DFT results

Compound; Space group; Functional; Result
ZrCo₆P₄; P6̄m2, hexagonal; PBEsol+DMFT; "largest lasting moment of a d shell in the paramagnet 0.181 μB; largest instantaneous moment of a d shell 1.378 μB; mass enhancement of the quasiparticles 1.377"
Sc₂PBi; P6₃/mmc, hexagonal; PET-OMat-S (machine-learned potential); "shear modulus (Hill average) 30.50 GPa; Young's modulus (Hill average) 80.33 GPa; elastic constant C11 96.68 GPa; elastic constant C12 62.54 GPa; elastic constant C13 52.92 GPa; elastic constant C33 131.2 GPa"